First-principles data

At the RPBE on PBEsol geometries level, Co on Ta's site at the 1/2⟨111⟩ 71° mixed dislocation in Ta (space group Im-3m) (Burgers vector 1/2⟨111⟩, line along ⟨111⟩, glide plane (110), one defect per 8.5 Å of line) (remark: the same calculation in r2SCAN missed its lab check) shows a binding energy to the dislocation (positive if they attract) of 0.95 eV.
According to HSE06 on r2SCAN geometries, S_P at the P core of the 30° Shockley partial dislocation in gallium phosphide GaP (space group F-43m) (Burgers vector 1/6⟨112⟩, line along ⟨110⟩, glide plane (111), core structure: glide set, with its core atoms paired along the line, one defect per 15.4 Å of line) (remark: the same calculation in r2SCAN missed its lab check in Si; includes the potential of a charged line, which depends on the cell) has a binding energy to the dislocation (positive if they attract, Fermi level at mid-gap, charge -1 at the core and +1 in the bulk) of 0.92 eV and a binding energy to the dislocation (positive if they attract, charge +1) of -0.02 eV.
At the r²SCAN level, He on an interstitial site at the Shockley partial with a 30° angle between Burgers vector and dislocation line in Ge (space group Fd-3m) (Burgers vector 1/6⟨112⟩, line along ⟨110⟩, glide plane (111), core structure: glide set, with its core atoms paired along the line, one defect per 16.1 Å of line) (remark: this method missed its lab check in Si) shows a binding energy to the dislocation (positive if they attract, charge 0) of 0.56 eV.
At the HSE06 on r2SCAN geometries level, Na interstitial at a perfect basal screw dislocation in gallium nitride GaN (space group P63mc) (Burgers vector 1/3⟨11-20⟩, line along ⟨11-20⟩, core structure: shuffle set, in the middle of a six-membered ring, one defect per 12.7 Å of line) (remark: the same calculation in r2SCAN missed its lab check in Si; the core shifts or is rebuilt, so it depends on the defects' spacing) shows a binding energy to the dislocation (positive if they attract, charge +1) of 0.63 eV.
According to HSE06 on r2SCAN geometries, B substituting for Ga at the As core of the full 60° dislocation in gallium arsenide GaAs (space group F-43m) (Burgers vector 1/2⟨110⟩, line along ⟨110⟩, glide plane (111), core structure: glide set, with a 5/7 ring and a single period, one defect per 16.0 Å of line) (remark: the same calculation in r2SCAN missed its lab check in Si) has a binding energy to the dislocation (positive if they attract, Fermi level 0.17 eV above the valence band) of 0.65 eV and a binding energy to the dislocation (positive if they attract, Fermi level 1.08 eV above the valence band) of 0.65 eV.
At the HSE06 on r2SCAN geometries level, O_i at the 90° C-core Shockley partial in the basal plane of SiC (space group P63mc) (4H polytype, Burgers vector 1/3⟨1-100⟩, line along ⟨11-20⟩, glide plane (0001), core structure: glide set, with the double-period reconstruction, one defect per 12.3 Å of line) (remark: the same calculation in r2SCAN missed its lab check in Si; the core shifts or is rebuilt, so it depends on the defects' spacing) shows a binding energy to the dislocation (positive if they attract, Fermi level at mid-gap, charge +1 at the core and 0 in the bulk) of 4.47 eV and a binding energy to the dislocation (positive if they attract, charge -2) of 2.89 eV.
According to HSE06 on r2SCAN geometries, Si_C at the 60° perfect dislocation in C (space group Fd-3m) (Burgers vector 1/2⟨110⟩, line along ⟨110⟩, glide plane (111), core structure: glide set, with a 5/7 ring and its core atoms paired along the line, one defect per 10.1 Å of line) (remark: the same calculation in r2SCAN missed its lab check in Si) has a binding energy to the dislocation (positive if they attract, Fermi level 0.05 eV above the valence band) of 4.06 eV and a binding energy to the dislocation (positive if they attract, Fermi level 4.3 eV above the valence band) of 4.76 eV.
At the r²SCAN level, interstitial Cu at the Cd core of the Frank partial of interstitial type in cadmium telluride CdTe (space group F-43m) (1/3⟨111⟩ partial dislocation, line along ⟨110⟩, fault in the (111) plane, core configuration of lowest energy found, periodic images of the defect 18.5 Å apart along the line) (remark: this method missed its lab check in Si; includes the potential of a charged line, which depends on the cell) shows a binding energy to the dislocation (positive if they attract, charge +1) of 0.72 eV.
According to HSE06 on r2SCAN geometries, lithium on the zinc site at the undissociated screw dislocation in zinc sulfide ZnS (space group F-43m) (Burgers vector 1/2⟨110⟩, line along ⟨110⟩, core structure: shuffle set, in the middle of a six-membered ring, one defect per 15.2 Å of line) (remark: the same calculation in r2SCAN missed its lab check in Si) has a binding energy to the dislocation (positive if they attract, Fermi level 0.13 eV above the valence band) of 0.54 eV and a binding energy to the dislocation (positive if they attract, Fermi level 3.19 eV above the valence band) of 0.44 eV.
According to HSE06 on r2SCAN geometries, Fe_Ga at the Ga core of the 90° Shockley partial dislocation in gallium antimonide GaSb (space group F-43m) (Burgers vector 1/6⟨112⟩, line along ⟨110⟩, glide plane (111), core structure: glide set, with the double-period reconstruction, one defect per 17.3 Å of line) (remark: the same calculation in r2SCAN missed its lab check in Si; includes the potential of a charged line, which depends on the cell; an electronic state is unsure) has a binding energy to the dislocation (positive if they attract, charge -1) of 0.10 eV.
At the r²SCAN level, silicon on the indium site at the undissociated screw dislocation in indium phosphide InP (space group F-43m) (Burgers vector 1/2⟨110⟩, line along ⟨110⟩, core structure: glide set, reconstructed with a double period, one defect per 16.7 Å of line) (remark: this method missed its lab check in Si) shows a binding energy to the dislocation (positive if they attract, Fermi level 0.25 eV above the valence band) of 0.21 eV and a binding energy to the dislocation (positive if they attract, Fermi level 0.93 eV above the valence band) of 0.24 eV.
According to r²SCAN, Ni_Al at an (a+c)-type threading mixed dislocation in aluminum nitride AlN (space group P63mc) (slip vector 1/3⟨11-23⟩, slip plane (1-100), line sense [0001], minimum-energy core found, single defect in a cell 10.0 Å long along the line) (remark: this method missed its lab check in Si; may not be converged with the cell's size) has a binding energy to the dislocation (positive if they attract, Fermi level 0.9 eV above the valence band) of 1.96 eV and a binding energy to the dislocation (positive if they attract, Fermi level 3.58 eV above the valence band) of 2.57 eV.